crystal	space group	case	functional	RPBE molecular adsorption energy of N$_2$ [eV]
La3ZrIn12	P4/mmm	(114) surface	RPBE	-0.46